Computed values

When Ge1 O3 Pb1 in R3̄ is calculated with r2SCAN+rVV10, the magnetic moment per atom is 0.00 μ_B/atom. We ran r2SCAN+rVV10 on Cs2S2O6 in P63mc and found that its magnetic moment per atom is 0.00 μ_B/atom. We ran HSEsol on Cd3 Mg1 P8 Si4 in Cc and found that its magnetic moment per atom is 0.00 μ_B/atom. When NaCa3B8C12 in Pmm2 is calculated with r²SCAN, the magnetic moment per atom is 0.00 μ_B/atom. When H2Se4O9 in P-1 is calculated with r2SCAN+rVV10, the magnetic moment per atom is 0.00 μ_B/atom. We ran r2SCAN+rVV10 on NASICON-type NaZr₂(PO₄)₃ and found that its magnetic moment per atom is 0.00 μ_B/atom. When Y4Tc6RuRh in P-3m1 is calculated with r²SCAN, the magnetic moment per atom is 0.00 μ_B/atom. We ran r²SCAN on InPS in P213 and found that its magnetic moment per atom is 0.00 μ_B/atom. When Ba4 Fe1 O12 Os2 Sr1 in R3̄m is calculated with r2SCAN+U, the magnetic moment per atom is 0.00 μ_B/atom. We ran r2SCAN+rVV10 on Y3S4 in I-43d and found that its magnetic moment per atom is 0.00 μ_B/atom. When ordered CuIn₁.₅Al₀.₅ in R3m is calculated with r²SCAN, the magnetic moment per atom is 0.00 μ_B/atom. We ran r²SCAN on Hf2 O6 Ti1 in P2₁/c and found that its magnetic moment per atom is 0.00 μ_B/atom.